Task: estimate the DFT-PBEsol result for ordered AlP₀.₂₅Sb₀.₇₅ (Pmm2) (+2% biaxial strain parallel to (001), zero out-of-plane strain).
Answer: average distance from each atom to its closest neighbor 2.559 angstrom, shortest Sb–neighbor distance in the first coordination shell 2.674 angstrom and maximum distance from Sb to its first-shell neighbors 2.737 angstrom

Task: estimate the DFT-r2SCAN result for K1 Sn2 (Fd3̄m) (in the KBi₂ lattice).
Answer: average distance from each atom to its closest neighbor 3.568 angstrom and ⟨d_NN⟩ (Sn site, 6-fold coordination) 3.374 angstrom

Q: What does DFT-PBEsol give for a free-standing 2D crystal of antimony?
A: The average distance from each atom to its closest neighbor is 2.826 angstrom, the vertical height h between the lowest and highest atoms is 2.802 angstrom, the cell length a is 4.338 angstrom, the lattice parameter b is 4.660 angstrom and the ⟨d_NN⟩ (Sb site, 3-fold coordination) is 2.891 angstrom.

Q: What does DFT-PBEsol give for O6 Se1 W1 (P4mm)?
A: The average distance from each atom to its closest neighbor is 1.726 angstrom, the cell length a is 5.079 angstrom and the ⟨d_NN⟩ (Se site, 5-fold coordination) is 1.735 angstrom.

Task: estimate the DFT-PBEsol result for cubic potassium manganese trifluoride (+2% biaxial strain parallel to (001), zero out-of-plane strain).
Answer: average distance from each atom to its closest neighbor 2.287 angstrom, shortest K–neighbor distance in the first coordination shell 2.987 angstrom and maximum distance from K to its first-shell neighbors 3.017 angstrom

Q: What does DFT-PBEsol give for In3 N8 Sc4 Y1 (Pm) (+2% biaxial strain parallel to (001), zero out-of-plane strain)?
A: The average distance from each atom to its closest neighbor is 2.283 angstrom, the shortest In–neighbor distance in the first coordination shell is 2.308 angstrom and the maximum distance from In to its first-shell neighbors is 2.458 angstrom.

Task: estimate the DFT-PBEsol result for GeSi2P4 (P21/m) (+2.4% biaxial strain in the (100) plane, other dimensions held).
Answer: average distance from each atom to its closest neighbor 2.286 angstrom, shortest P–neighbor distance in the first coordination shell 2.243 angstrom and maximum distance from P to its first-shell neighbors 2.400 angstrom

Task: estimate the DFT-PBEsol result for C1 N1 Nb2 (P4/mmm) (+1.5% shear, axes [110] and [001]).
Answer: average distance from each atom to its closest neighbor 2.206 angstrom, shortest N–neighbor distance in the first coordination shell 2.206 angstrom and maximum distance from N to its first-shell neighbors 2.207 angstrom

Task: estimate the DFT-PBEsol result for lutetium pyrosilicate (Fd3̄m) (in the Lu₂Ti₂O₇ lattice).
Answer: average distance from each atom to its closest neighbor 1.972 angstrom and ⟨d_NN⟩ (Si site, 6-fold coordination) 1.902 angstrom

Q: What does DFT-PBEsol give for wurtzite indium(III) arsenide?
A: The average distance from each atom to its closest neighbor is 2.635 angstrom, the cell length a is 4.298 angstrom, the c is 7.063 angstrom and the ⟨d_NN⟩ (In site, 4-fold coordination) is 2.638 angstrom.
In experiments on it, a = 4.274 Å (wurtzite).

Q: What does DFT-r2SCAN give for Ag1 Cu2 Sn1 (Fm3̄m) (+2.25% biaxial strain parallel to (001), zero out-of-plane strain)?
A: The average distance from each atom to its closest neighbor is 2.771 angstrom, the shortest Ag–neighbor distance in the first coordination shell is 2.771 angstrom and the maximum distance from Ag to its first-shell neighbors is 2.771 angstrom.

Q: What does DFT-PBE give for Ca1 Ni6 Si4 Zr1 (P6/mmm) (in the CaZrRh₆Si₄ lattice)?
A: The average distance from each atom to its closest neighbor is 2.538 angstrom and the ⟨d_NN⟩ (Ni site, 8-fold coordination) is 2.586 angstrom.